Simulation summary

## SrAu5 (space group P6/mmm), -1.5% uniaxial strain along [0001]
DFT-LDA results
remark: without LO-TO splitting
maximum zone-center phonon frequency (no LO-TO splitting): 207 cm^-1

## orthorhombic Mo3VS8 (space group #44)
GFN1-xTB (tight binding) results
remark: doubtful: it relaxed to a cell whose proportions differ from the given one's by over 8%; without LO-TO splitting
maximum zone-center phonon frequency (no LO-TO splitting): 408 cm^-1